Computed values

Formula, Symmetry, Case, Theory, Result
niobium rhodium silicide (NbRhSi), F4̄3m, -, r2SCAN meta-GGA, calculated smallest valence-to-conduction band gap at the same k-point 1.067 eV
lithium thiophosphate (Li₃PS₄), P4̄3m, -, HSE06 hybrid DFT, lowest Γ-point phonon frequency excluding acoustic modes (imaginary reported as negative) 119.3 cm^-1
V4GaC2P, P-6m2, -, HSE06 hybrid DFT, DOS within ~0.2 eV of E_F 0.328 states/eV per atom
TiNb2Al9, Fmmm, -, HSE06 hybrid DFT, polycrystalline longitudinal sound velocity 8.091 km/s; polycrystalline transverse sound velocity 5.096 km/s; elastic Debye temperature θ_D 666.6 K
vanadium phosphide (V₃P), Pm3̄n, -, HSE06 hybrid DFT, polycrystalline longitudinal sound velocity 8.265 km/s; polycrystalline transverse sound velocity 4.818 km/s; elastic Debye temperature θ_D 695.1 K
FePt₂Ni intermetallic, P4/mmm, -2.25% uniaxial deformation along [001], rev-vdW-DF2, magnetic moment per atom 1.2 μB per atom
tantalum cobalt germanide (TaCoGe), F4̄3m, -, DD-r²SCANH+SOC, calculated electronic band gap 1.6 eV
Zr₃ScIn₂Al₂ intermetallic, I4mm, -, HSE06 hybrid DFT, heat of formation -0.5 eV/atom